DFT results

HSE06 gives S on As's site in Cu3AsS4 in I-42m (remark: further charges may be stable) a transition level above valence band (0/-1) of 0.51 eV and a transition level below conduction band (0/-1) of 0.21 eV.

HSE06 + SOC predicts that SnGeTe$_2$ in Pnma has a undoped Seebeck coefficient (600 K) of -136 μV/K and a undoped Seebeck coefficient (900 K) of -133 μV/K.

r²SCAN gives Ba3ZnIrO6 in C2/c, #15 a calculated band gap with spin-orbit coupling of 0.30 eV.

r²SCAN predicts that Mg$_2$NiAu in P4/mmm has a field gradient's asymmetry (Mg) of 0.40.